Simulation summary

We ran MACE-MPA-0 (machine-learned potential) on cubic strontium calcium silicide (SrCaSi) [F-43m, cubic] and found that its heat of formation is -0.38 eV per atom.
We ran SG4 on tetragonal Nb-Ru-Al compound NbRu5Al4 [P4/mmm, tetragonal] (remark: doubtful: it includes the strain energy of another functional's geometry) and found that its heat of formation is -0.59 eV per atom.
We ran r2SCAN+SOC on TiTa4W5 [P4/mmm] (remark: doubtful: it includes the strain energy of another functional's geometry) and found that its heat of formation is -0.04 eV per atom.
When hexagonal Ca-Pt compound CaPt2 [P63/mmc, hexagonal] is calculated with r²SCAN, the heat of formation is -0.96 eV per atom.